Computed values

MoS3, sheet, -0.75% uniaxial strain along a shortest lattice vector / GGA-PBE (remark: doubtful: the cell may not be fully relaxed) / b: 6.675 Å / z_max − z_min of the atomic positions: 7.053 Å / in-plane strain perpendicular to the loading direction: 0.018 %
Pb₃CdTe₄ (space group I4/mmm) / GGA-PBEsol / E_f: -0.33 eV per atom
BiSbSe₃, two-dimensional (2D) nanosheet, in-plane εxx = εyy = -2% / GGA-PBEsol / nearest-neighbor distance averaged over all atoms: 2.827 Å / z_max − z_min of the atomic positions: 7.061 Å / shortest Se–X distance (X in the first shell): 2.770 Å / longest Se–X distance (X = first-shell neighbor): 3.034 Å
HgMgS2 (space group P3m1) / GGA-PBE / average volume per atom: 25.0 Å³ per atom
Li₄In₃CoO₈ (space group C2/m) / PBE+U / average volume per atom: 10.8 Å³ per atom
IrCoTiSi₆ (space group P3m1), P = 4.5 GPa / PET-MAD-S 1.6 (machine-learned potential) / average volume per atom: 14.3 Å³ per atom
LiMnSeTe (space group Cm), +1.5% strain applied along the [100] axis / GGA-PBEsol / total magnetic moment per atom: 0.00 Bohr magnetons per atom
ordered Bi₂S₁.₅Te₁.₅, two-dimensional (2D) nanosheet / GGA-PBEsol (remark: doubtful) / ionization energy: 5.36 eV
ordered Sn₀.₂₅Ge₀.₇₅Se, two-dimensional (2D) nanosheet / GGA-PBE / directionally averaged hole effective mass (harmonic mean): 0.212 mₑ
Lu₂Ni₂In (space group P4/mbm) / GGA-PBE / a-axis lattice constant: 7.354 Å / lattice constant c: 3.486 Å
WMoS₂Se₂ (space group P3m1), P = 1 GPa / PBE+D3(BJ) / a-axis lattice constant: 3.203 Å / lattice constant c: 24.57 Å / ρ: 7.636 g/cm³ / nearest-neighbor distance averaged over all atoms: 2.454 Å / shortest W–X distance (X in the first shell): 2.408 Å / longest W–X distance (X = first-shell neighbor): 2.528 Å
NbSn₂S₆ (space group P3̄m1) / rVV10 / lowest Γ-point phonon frequency excluding acoustic modes (imaginary reported as negative): 24.48 cm-1
In₂Ga₃Sb₃N₈ (space group Pm) / GGA-PBEsol / average volume per atom: 14.8 Å³ per atom
klockmannite CuSe (space group P63/mmc), started as P63/mmc / rev-vdW-DF2 / DOS near EF (about ±0.4 eV): 0.338 states/eV per atom
TiPtSe₄ (space group P2/m) / PBE+D3(BJ) / average volume per atom: 20.7 Å³ per atom
LuIn₃ (space group Pm3̄m), biaxially strained by -3.6% in the (001) plane, cell otherwise fixed / PBE+D3 (remark: doubtful) / mean magnitude of the group velocity on the Fermi surface: 7.011 10⁵ m/s